RbCaCdBr5 (C2/c) was studied in r2SCAN+rVV10, where its avg. Bader charge (Rb) equals 0.86 e, its avg. Bader charge (Ca) equals 1.57 e, its avg. Bader charge (Cd) equals 1.04 e and its avg. Bader charge (Br) equals -0.69 e.
CsLiCrO4 (cesium lithium chromate) (P21/c) was studied in DFT (r2SCAN), where its avg. Bader charge (Cs) equals 0.91 e, its avg. Bader charge (Li) equals 0.90 e, its avg. Bader charge (Cr) equals 2.19 e and its avg. Bader charge (O) equals -1.00 e.
La3WO6Cl3 (P63/m) was studied in DFT (r2SCAN), where its avg. Bader charge (La) equals 2.21 e, its avg. Bader charge (W) equals 3.07 e, its avg. Bader charge (O) equals -1.24 e and its avg. Bader charge (Cl) equals -0.75 e.
Mg4AgZn3 (R-3m) was studied in DFT (r2SCAN), where its avg. Bader charge (Mg) equals 1.55 e, its avg. Bader charge (Ag) equals -1.78 e and its avg. Bader charge (Zn) equals -1.47 e.